Calculated properties

An In atom (bonded to 6 O at 2.01 to 2.59 Å) in In-Ga-O in the amorphous phase (In:Ga at. ratio 1:2) (quenched sample no. 3, free of defects) was studied in DFT (r2SCAN) (remark: such values missed their lab check, which had only other elements; a learned potential made the glass; the sign means little, as η is near 1), where its C_Q(¹¹⁵In) equals -231 MHz and its asymmetry parameter η of the electric field gradient tensor equals 0.99.